DFT results

A P substitutional on Se (P_Se) in a sheet of HfPtS3Se (16.7% P) was studied in HSEsol (remark: doubtful), where its ionization energy equals 6.69 eV.
elpasolite Cs2NaLaBr6 (Fm-3m, no. 225) was studied in PBEsol+D3(BJ), where its volume equals 35.6 Å³ per atom.
HfZrNi2Au (Cmmm) was studied in SCAN+rVV10 (remark: doubtful: it includes the strain energy of another functional's geometry), where its energy of mixing from Hf2Ni2Au and Zr2Ni2Au in the P4/mbm structure equals 2.646 meV/atom.
Within r²SCAN+rVV10, a neutral H interstitial defect (H_i) in Ba2VPO7 (Cm, no. 8) (33-atom cell) is found to have a computed gap between filled and empty levels of 1.315 eV.
K2SiAsP (Ima2) was studied in r2SCAN meta-GGA, where its volume equals 28.4 Å³ per atom.
Within HSE06 hybrid DFT, VPd (P4/nmm, no. 129) (remark: doubtful: it includes the strain energy of another functional's geometry) is found to have a formation energy of -0.26 eV per atom.
Within RPA@r²SCAN, MoGe2 (P6_222, no. 180) is found to have a formation energy of -0.11 eV per atom.
the ordered InP0.25As0.25Sb0.5 (11-20) surface (P3m1, no. 156) (6.6 Å film) was studied in r2SCAN meta-GGA, where its computed band gap equals 1.07 eV.